Calculated properties

crystal	system	functional	remark	segregation energy ΔE_seg from a bulk Mo substitutional site (negative if bound) [eV]
Zn-doped Σ3 (112)[11̄0] symmetric tilt grain boundary in bcc Mo	substituting for Mo 1.4 Å from the boundary plane, one solute atom per 0.73 nm²	r²SCAN	this method missed its lab check	-0.20